DFT results

| crystal | space group | system | functional | remark | result |
|---|---|---|---|---|---|
| Ag1 Ga1 Pd2 | No. 123 | - | r2SCAN | - | E_form -0.5 eV/atom |
| Ba1 Co2 Si2 | No. 139 | substitutional Ga on the Si site, 1 of 10 replaced | PBEsol | - | substitution energy 0.8 eV |
| Pd3 Pt2 | No. 139 | neutral missing Pt atom, 25 atoms/cell | r²SCAN+SOC | - | density of states N(E) averaged over approximately EF ± 0.4 eV 1.472 states/eV per atom |
| Al1 Nb2 Ta1 | No. 123 | (110) slab, thickness t = 11.9 Å | rev-vdW-DF2 | - | workfunction 5.0 eV |
| C1 O2 Zr6 | No. 162 | (101̄0) slab, thickness t = 4.9 Å | LDA | doubtful: it includes the strain energy of another functional's geometry | surface energy 1.8 J m⁻² |
| Ag1 Cs1 Mg1 S2 | No. 67 | neutral Mg-on-Ag antisite defect, 30 atoms/cell | HISS | - | calculated largest spacing between adjacent energy levels near the Fermi level 2.964 eV; calculated energy separation between the highest filled and lowest empty states 0.268 eV; total magnetic moment per cell 1 Bohr magnetons; largest on-site spin moment 0.140 Bohr magnetons |
| Ni1 Sc3 Zn2 | No. 65 | (010) slab, thickness t = 20.6 Å | r2SCAN | - | surface energy 1.5 J m⁻² |
| PbZr3O7 | P21/m | P substituting for O (site 6 of 7), 1 in 28 | r2SCAN | - | substitution energy 8.0 eV |
| Ga3 Rh2 Ru1 | No. 123 | neutral Ru-on-Rh antisite defect, 24 atoms/cell | r2SCAN | - | density of states N(E) averaged over approximately EF ± 0.4 eV 0.343 states/eV per atom |
| Al2 Pd7 Sr3 | No. 12 | neutral missing Sr atom (16-fold site), 36 atoms/cell | r2SCAN | - | density of states N(E) averaged over approximately EF ± 0.4 eV 0.355 states/eV per atom |
| tristrontium diarsenide | No. 164 | - | PET-OMat-S (machine-learned potential) | doubtful: it relaxed to a cell whose proportions differ from the given one's by over 8% | bulk modulus 27 GPa |
| LuIr3B2 | P6/mmm | Sr substituting for Lu, 1 in 6 | PBEsol | - | substitution energy 1.4 eV |
| Zr2TiSiO8 | Cmm2 | - | HSE06 | - | calculated largest spacing between adjacent energy levels near the Fermi level 3.864 eV; calculated energy separation between the highest filled and lowest empty states 3.864 eV |
| Ag1 Au1 Sn2 | No. 11 | - | PBEsol | - | cell volume per atom 21 Å3/atom |
| Nb1 Ti1 | - | (110) film, ~10 Å thick, outermost Nb replaced by Ta | rev-vdW-DF2 | - | density of states N(E) averaged over approximately EF ± 0.2 eV 1.739 states/eV per atom |
| tantalum monophosphide | No. 109 | substitutional Sc on the Ta site, 1 of 18 replaced | LDA | doubtful: it includes the strain energy of another functional's geometry | substitution energy 0.0 eV |